Calculated properties

| compound | system | functional | remark | result |
|---|---|---|---|---|
| surface-bound CH2C(CH)C(CH2)CH2 on aluminum-terminated RuAl(100) | - | rev-vdW-DF2 | - | Bader net charge Q_ads -2.34 e; adsorbate-induced work function change, one adsorbate per 1.07 nm² 0.64 eV; wavenumber of the stiffest harmonic adsorbate mode 3084 cm^-1 |
| WCl4* on Si-terminated tetragonal WSi2(112) precovered with 14.5 Si*/nm² | supercell area of 1.24 nm² | rev-vdW-DF2 | the surface itself rearranges; an adsorbed state may be short-lived; the search may have missed a lower arrangement of the layer | Bader net charge Q_ads -1.14 e; adsorbate-induced work function change 0.28 eV; wavenumber of the stiffest harmonic adsorbate mode 337 cm^-1 |
| Ru(acac)(CO) on Ru(10-11) | acac: acetylacetonate | rev-vdW-DF2 | - | Bader net charge Q_ads -0.96 e; adsorbate-induced work function change, one adsorbate per 1.59 nm² -0.41 eV; wavenumber of the stiffest harmonic adsorbate mode 3041 cm^-1 |
| CH3CHCH3 on W(110) | - | rev-vdW-DF2 | - | Bader net charge Q_ads -0.46 e; adsorbate-induced work function change, one adsorbate per 1.14 nm² -0.55 eV; wavenumber of the stiffest harmonic adsorbate mode 3012 cm^-1 |
| IrI on Al/Ir-terminated IrAl(110) | - | rev-vdW-DF2 | - | Bader net charge Q_ads -1.18 e; adsorbate-induced work function change, one adsorbate per 1.02 nm² 0.16 eV; wavenumber of the stiffest harmonic adsorbate mode 225 cm^-1 |
| MoO2Cl2 on Mo(321) with 7.2 preadsorbed CH3 per nm² | supercell area of 1.11 nm² | rev-vdW-DF2 | the layer rearranges into a higher form than its reference, and a lower one may exist; the search may have missed a lower arrangement of the layer | Bader net charge Q_ads -2.18 e; adsorbate-induced work function change 0.41 eV; wavenumber of the stiffest harmonic adsorbate mode 541 cm^-1 |
| SiH3SiH2SiH2 adsorbed on Ni/Si-terminated NiSi(111) precovered with 2.6 Si per nm² | 1.16 nm² cell | rev-vdW-DF2 | - | Bader net charge Q_ads 0.11 e; adsorbate-induced work function change -0.18 eV; wavenumber of the stiffest harmonic adsorbate mode 2152 cm^-1 |
| CNH2 on N/Ti-terminated TiN(100) | - | rev-vdW-DF2 | - | Bader net charge Q_ads 0.03 e; adsorbate-induced work function change, one adsorbate per 1.07 nm² -0.30 eV; wavenumber of the stiffest harmonic adsorbate mode 3479 cm^-1 |
| cyclo[C(O)CCHCHCCHCHCH2] adsorbed on Rh(211) | - | rev-vdW-DF2 | - | Bader net charge Q_ads -0.85 e; adsorbate-induced work function change, one adsorbate per 1.07 nm² -0.64 eV; wavenumber of the stiffest harmonic adsorbate mode 3037 cm^-1 |
| AlMe2(OiPr) adsorbed on bare cubic TaN(100), distorted | molecular adsorbate, areal density 0.65 nm⁻² | r2SCAN+rVV10 | the thin slab distorts; the surface is metastable, as it has a lower form | sum of the net atomic Bader charges over the adsorbate 0.09 e; work function shift upon adsorption -0.25 eV |
| CH2NCH on Cu(111) | - | rev-vdW-DF2 | - | Bader net charge Q_ads -0.49 e; adsorbate-induced work function change, one adsorbate per 0.9 nm² -0.60 eV; wavenumber of the stiffest harmonic adsorbate mode 3121 cm^-1 |
| CH3CC on Si-terminated RhSi(011) in the MnP structure, indexed with b < a < c | - | rev-vdW-DF2 | - | Bader net charge Q_ads -1.61 e; adsorbate-induced work function change, one adsorbate per 1.58 nm² -0.22 eV; wavenumber of the stiffest harmonic adsorbate mode 3012 cm^-1 |